CaCdI4 (calcium cadmium iodide) (C2/m) by HSE06+D3 → theoretical direct gap Eg,dir 3.376 eV
FrPbSb (francium lead antimonide) (C2/m), (1 1 0)-oriented surface, film thickness 8.6 Å by optB86b-vdW → ionization potential (IP) 3.65 eV
In2S3 (indium sulfide) (Imm2) by PET-MAD-S 1.6+D3(BJ) (machine-learned potential) → ΔHf -0.79 eV/atom; vs observed: In2S3 (I41/amd): formation enthalpy -85 kcal/mol, or -0.737 eV/atom (298 K)
BiO2 (bismuth dioxide) (C2/c), (0 0 1)-oriented surface, film thickness 11.9 Å by r²SCAN → work function φ 6.65 eV
chalcopyrite zinc tin arsenide, Au(Sn) defect, dopant: Au, 10% by r²SCAN (remark: doubtful: the moment doesn't fit the electron count, so bands are partly filled on this k-mesh) → total spin magnetic moment of the cell 0.750 μB, max. atomic spin moment ms 0.098 μB
Ba2SrIn intermetallic (I-4) by PBEsol → lowest ω_opt(Γ) (< 0 if imaginary) 16.57 cm⁻¹
Pt2Pd8Bi intermetallic (C2/m), (1 0 0)-oriented surface, film thickness 6.9 Å by HSEsol → work function φ 5.33 eV
La8Ir3Te4Se (R-3m), neutral Ir vacancy, 32-atom cell, from the pure elements by OFR2 (remark: doubtful: it includes the strain energy of another functional's geometry) → defect formation energy 1.90 eV